r²SCAN+D3(BJ) predicts that the Br_Se defect (site 1 of 4) in HfSeTe (space group P3m1) (1 in every 16 substituted) has a substitution energy E_sub of 0.17 eV.

r²SCAN gives WInO4 (space group P2_1/c) a lattice parameter a of 5.715 Å, a lattice parameter b of 4.758 Å, a lattice parameter c of 5.695 Å, a mass density of 8.318 g cm⁻³, a mean nearest-neighbor separation of 1.971 Å and an interaxial angle β in the conventional cell of 110.8 deg.

r²SCAN+SOC gives a (010)-oriented surface of Y2Rh2Zn (space group C2/c) (film 5.3 angstroms in thickness) a density of states within about 0.2 eV of the Fermi energy of 0.610 states/eV per atom.

rev-vdW-DF2 predicts that a sheet of HfSHBr (space group R3m) (layer count 1) (remark: doubtful) has an ionisation energy of 6.83 eV.

r²SCAN gives a vanadium atom occupying a molybdenum lattice site (4-fold site) in MoRuCoSi3 (space group R3m) (1 in every 6 substituted) a density of states within about 0.4 eV of the Fermi energy of 0.339 states/eV per atom.

PBEsol+SOC predicts that the neutral Ni_Mg defect in MgCu4Sn-type MgPrNi4 (24-atom supercell) has a density of states within about 0.4 eV of the Fermi energy of 1.857 states/eV per atom, a M_tot per cell of 3.016 μ_B, a maximum local spin moment of 1.525 μ_B and a largest magnitude of the atomic orbital moment μ_L of 1.406 μ_B.

r²SCAN predicts that the neutral V_Si defect (5-fold site) in EuRhSi3 (space group I4mm) (25-atom supercell) has a density of states within about 0.4 eV of the Fermi energy of 1.251 states/eV per atom, a DOS spin polarization near E_F of 72.31 %, a M_tot per cell of 33.55 μ_B and a maximum local spin moment of 6.373 μ_B.

BEEF-vdW predicts that TaTiSi (space group P4/mbm) has an enthalpy of formation of -0.65 eV/atom.